First-principles data

Calculations on the band of the rock of CH3 bonded to two Rh (2 modes per cell) at the reacting site after the step OMe* → O* + CH3* (earlier: OMe is adsorbed alone) on clean (111) surface of rhodium (1.0 nm² surface cell) with rev-vdW-DF2 (remark: such values missed their lab check in r2SCAN+rVV10; the product may have lower forms) yield a harmonic freq. (intensity-weighted avg.) of 639 cm⁻¹.
With GGA-PBEsol, we obtain for the band of the O-H stretch of weakly hydrogen-bonded OH bonded to Al and Mo (one mode per cell) at the reacting site after the step O-H* + MoO2Cl2 → O-MoO2Cl* + HCl on AlN(10-10) with 1 ML OH atop surface Al and 1 ML H atop surface N (one per site) (0.9 nm² surface cell) (remark: the product may have lower forms) a harmonic frequency of 3559 cm⁻¹.